DFT results

According to rev-vdW-DF2, LiP2VS6 (P2/c) (remark: not the ground state) has a density of states within about 0.4 eV of the Fermi level of 0.270 states/eV per atom, a spin polarisation near the Fermi level of 35.65 % and a largest spin moment on one atom of 1.610 μB. According to PBEsol+DMFT, B2Mn (P6/mmm, No. 191) has a largest lasting moment of a d shell in the paramagnet of 1.549 μB and a largest instantaneous moment of a d shell of 2.320 μB.